Calculated properties

We ran DFT (r2SCAN) on ScGa3O6 in R3 and found that its magnetic moment per atom is 0.00 μB/atom.

When Al2SiO5 in Pbam is calculated with DFT (r2SCAN), the magnetic moment per atom is 0.00 μB/atom.

We ran DFT (r2SCAN) on Y2Pt3Si in P2_1/m and found that its magnetic moment per atom is 0.00 μB/atom.

We ran r2SCAN+rVV10 on Y2NiSnSe6 in C2 and found that its magnetic moment per atom is 0.02 μB/atom.

We ran r2SCAN+U on LaCo2F7 in P21/c and found that its magnetic moment per atom is 0.00 μB/atom.

We ran r2SCAN+rVV10 on LiAl(CO3)2·10H2O in P-1 and found that its magnetic moment per atom is 0.00 μB/atom.

We ran DFT (r2SCAN) on FeCoNi4 in Pmmm and found that its magnetic moment per atom is 1.24 μB/atom.

When Sc3ZrRu2CuCd in C2/m is calculated with r2SCAN+rVV10, the magnetic moment per atom is 0.00 μB/atom.

When Cu3O4 in I4_1/a is calculated with DFT (r2SCAN), the magnetic moment per atom is 0.00 μB/atom.

When Ti4Mn4N in R-3m is calculated with DFT (PBEsol) (remark: the magnetic order is undecided), the magnetic moment per atom is 0.18 μB/atom.

When BaSr3Pt5 in P-62m is calculated with DFT (r2SCAN), the magnetic moment per atom is 0.00 μB/atom.

When TiCoB in Pnma is calculated with DFT (r2SCAN), the magnetic moment per atom is 0.00 μB/atom.